Simulation summary

Crystal & Case & Theory & Remark & Result \\
\hline
β-Si3N4(0001) with 6.0 OH and 6.0 NH per nm² & etch step (*N)2Si(OH)2 + H2O(g) + H2O(g) → (*N)Si(OH)3 + *NH + H2O(g) (H2O breaking the Si-N back bond, with a second H2O as the proton's relay; once the site has reacted with 1 H2O; the site also has a dative bond to *NH2), 1.50 nm² cell & r2SCAN+rVV10 & not checked against measurements; other bonds change too; the surface is metastable, as it has a lower form & reaction energy from separated reactants to separated products at the most favorable site found -1.94 eV \\
hexagonal 4H-SiC(11$\bar{2}$0), initially bare, with F adsorbed at 1.9 per nm² & surface unit cell of 1.07 nm² & r2SCAN+rVV10 & - & mean QTAIM (Bader) atomic charge in the starting surface, surface Si subsequently bonded to 1 added F 2.76 e; ⟨q$_{Bader}$⟩ after modification, surface Si coordinated by 1 added F 3.07 e; mean Si–C back-bond length before modification, for back bonds that stay intact, surface Si bonded to 1 of the added F 1.796 Å; mean interatomic distance along intact Si–C back bonds in the modified surface, for surface Si binding 1 added F 1.850 Å \\
bond scission in AlH(CH$_{3}$)$_{2}$* to give AlH(CH$_{3}$)* and CH$_{3}$* on Al-terminated Al$_{3}$Ti(110) with a pre-existing Cl adlayer of 10.0 atoms per nm² & 1.4 nm² surface supercell & harmonic transition-state theory on rev-vdW-DF2 & this method missed its lab check on clean surfaces' barriers; the surface itself rearranges; the layer rearranges into a lower form than its reference; an adsorbed state may be short-lived; the layer has a lower arrangement that the search missed; may include a further rebuilding of the surface; only an estimate, as no saddle converged & log10 of the reverse rate constant in s⁻¹ at 300 °C, per site at unit coverages 10.0 \\
MoF$_{5}$* → MoF$_{4}$* + F* on Mo(110) precovered with 10.7 O/nm² & 1.12 nm² surface supercell & r2SCAN+rVV10//rev-vdW-DF2 & the same calculation in rev-vdW-DF2 missed its lab check on clean surfaces' barriers; the layer rearranges into a higher form than its reference, and a lower one may exist; an adsorbed state may be short-lived; it may split as it lands; the layer has a lower arrangement that the search missed; the barrier may be too high, as the path starts above the reactants' lowest state & activation barrier relative to the adsorbed reactant 1.11 eV \\